HSEsol run on β-Ge3N4, neutral v(N) (site 1 of 2), 28 atoms per supercell (remark: doubtful) finished: total spin moment per cell = 0.250 μ_B, largest on-site spin moment = 0.036 μ_B
HSEsol run on Ga4BAs5 (space group R3m) finished: computed band gap E_g = 0.42 eV